Computed values

Calculations on Cl substituting for O in LaNiO2 (P4/mmm) (1 in 16) with PBEsol+DMFT yield a largest lasting moment of a d shell in the paramagnet of 0.890 μB and a largest instantaneous moment of a d shell of 1.089 μB.
Calculations on BaNiO3 (P63mc) with PBEsol+DMFT yield a largest lasting moment of a d shell in the paramagnet of 0.037 μB and a largest instantaneous moment of a d shell of 1.183 μB.
Calculations on RhCo3Pt (R3m) with PBEsol+DMFT yield a largest lasting moment of a d shell in the paramagnet of 1.105 μB, a largest instantaneous moment of a d shell of 1.729 μB and a mass enhancement of the quasiparticles of 2.437.
With PBEsol+DMFT, we obtain for ScMnGe(001) surface (P4/nmm) (20.2 Å slab) a largest lasting moment of a d shell in the paramagnet of 2.287 μB and a largest instantaneous moment of a d shell of 2.821 μB.
Calculations on delta2-MoN with PBEsol+DMFT yield a largest lasting moment of a d shell in the paramagnet of 0.121 μB, a largest instantaneous moment of a d shell of 1.660 μB and a mass enhancement of the quasiparticles of 1.122.
Calculations on Ag on the Cr site in CrIr3 (Pm-3m) (1/8 substitution) with PBEsol+DMFT yield a largest lasting moment of a d shell in the paramagnet of 1.349 μB and a largest instantaneous moment of a d shell of 2.392 μB.
With PBEsol+DMFT, we obtain for MoNi14Ga (P4/mmm) a largest lasting moment of a d shell in the paramagnet of 0.409 μB and a largest instantaneous moment of a d shell of 1.784 μB.
Calculations on Li on the Si site in full-Heusler Co2FeSi (1/8 substitution) with PBEsol+DMFT yield a largest lasting moment of a d shell in the paramagnet of 2.535 μB and a largest instantaneous moment of a d shell of 2.742 μB.
With PBEsol+DMFT, we obtain for Bi substituting for V in MoVSe4 (P-3m1) (1 in 6) a largest lasting moment of a d shell in the paramagnet of 0.700 μB and a largest instantaneous moment of a d shell of 1.905 μB.
With PBEsol+DMFT, we obtain for the (100) surface of MnFe8 (I4/mmm) (8.4 Å film) a largest lasting moment of a d shell in the paramagnet of 2.589 μB and a largest instantaneous moment of a d shell of 2.800 μB.
With PBEsol+DMFT, we obtain for Sb on the As site (4-fold site) in La2MnIr4As3 (C222) (1/9 substitution) (remark: not the ground state) a largest lasting moment of a d shell in the paramagnet of 3.564 μB and a largest instantaneous moment of a d shell of 3.720 μB.
With PBEsol+DMFT, we obtain for Au on the Mg site in Rb2MgMnF6 (Fm-3m) (1/4 substitution) a largest lasting moment of a d shell in the paramagnet of 4.923 μB and a largest instantaneous moment of a d shell of 4.930 μB.
With PBEsol+DMFT, we obtain for L12 TaCo3 a largest lasting moment of a d shell in the paramagnet of 0.208 μB and a largest instantaneous moment of a d shell of 1.435 μB.
With PBEsol+DMFT, we obtain for Cu3FeS4 (I-42m) a largest lasting moment of a d shell in the paramagnet of 2.573 μB and a largest instantaneous moment of a d shell of 2.900 μB.
Calculations on a neutral Pt vacancy defect (site 3 of 5) in TaFePt14 (P4/mmm) (supercell size: 32 atoms) with PBEsol+DMFT yield a largest lasting moment of a d shell in the paramagnet of 2.908 μB and a largest instantaneous moment of a d shell of 3.049 μB.
With PBEsol+DMFT, we obtain for Ge on the Ga site (site 2 of 2) in defect chalcopyrite MnGa2Se4 (25% Ge doping) a largest lasting moment of a d shell in the paramagnet of 4.775 μB and a largest instantaneous moment of a d shell of 4.800 μB.
Calculations on Fe2Al(001) surface (I41/amd) (11.2 Å slab) with PBEsol+DMFT yield a largest lasting moment of a d shell in the paramagnet of 1.843 μB and a largest instantaneous moment of a d shell of 2.303 μB.
With PBEsol+DMFT, we obtain for a neutral N interstitial in Mg2MnAu9 (P4/mmm) (24-atom cell) a largest lasting moment of a d shell in the paramagnet of 3.917 μB and a largest instantaneous moment of a d shell of 3.981 μB.
Calculations on a neutral Al vacancy defect in Fe2GaAl (Fm-3m) (supercell size: 32 atoms) with PBEsol+DMFT yield a largest lasting moment of a d shell in the paramagnet of 1.374 μB and a largest instantaneous moment of a d shell of 2.086 μB.
Calculations on Mo on the Cu site in LaCuO3 (R-3c) (1/8 substitution) with PBEsol+DMFT yield a largest lasting moment of a d shell in the paramagnet of 0.245 μB and a largest instantaneous moment of a d shell of 0.959 μB.
With PBEsol+DMFT, we obtain for Fe4Al3 (I4/mmm) a largest lasting moment of a d shell in the paramagnet of 1.557 μB, a largest instantaneous moment of a d shell of 2.206 μB and a mass enhancement of the quasiparticles of 3.678.
Calculations on Co2AlSiGe2 (P-4m2) with PBEsol+DMFT yield a largest lasting moment of a d shell in the paramagnet of 0.085 μB, a largest instantaneous moment of a d shell of 1.305 μB and a mass enhancement of the quasiparticles of 1.183.
With PBEsol+DMFT, we obtain for a neutral Cr-on-Mg antisite defect (next to 1 Cr, 1 Ga and 10 Mg) in Mg14CrGa (P-6m2) (supercell size: 32 atoms) a largest lasting moment of a d shell in the paramagnet of 4.276 μB and a largest instantaneous moment of a d shell of 4.355 μB.
Calculations on Ca substituting for Co in Co (Fm-3m) (1 in 27) with PBEsol+DMFT yield a largest lasting moment of a d shell in the paramagnet of 0.757 μB and a largest instantaneous moment of a d shell of 1.620 μB.